{"formula": "Rb2ReOF4", "sg": "Cmcm", "xc": "DFT (r2SCAN)", "magnetization M [μB per atom]": 0.0}
{"formula": "BiCs₃F₆", "sg": "R3̄", "xc": "DFT (r2SCAN)", "computed minimum vertical gap between the valence and conduction bands [eV]": 5.33}
{"formula": "CuF₅Na₂", "sg": "P4/m", "xc": "DFT (r2SCAN)", "largest local moment [μB]": 1.14, "saturation magnetic polarisation Js [T]": 0.00, "E(lowest non-FM order) − E(FM) [meV per magnetic atom]": -196}
{"formula": "Ag₄CoO₄", "sg": "P4₂/nmc", "xc": "DFT (r2SCAN)", "density [g/cm3]": 5.14, "cohesive energy per atom [eV atom⁻¹]": 3.33, "DOS(EF) [per eV per atom]": 0.25}
{"formula": "Ag₃AuTe₂", "sg": "P2₁", "xc": "DFT-PBE", "density [g/cm3]": 8.79, "ΔE vs. competing phases [meV per atom]": 21, "cohesive energy per atom [eV atom⁻¹]": 2.62, "experiment": "Ag3AuTe2 (petzite, I4132): density = 9.214 g/cm³ (X-ray)"}
{"formula": "AgInS₂", "sg": "R32", "xc": "DFT-PBE", "magnetization M [μB per atom]": 0.0}
{"formula": "F₅MnRb", "sg": "Immm", "xc": "r²SCAN+U", "density [g/cm3]": 3.66, "ΔE vs. competing phases [meV per atom]": 78}
{"formula": "Ir₂MoNi₂W", "sg": "Pmma", "xc": "DFT (r2SCAN)", "computed energy band gap [eV]": 0.0}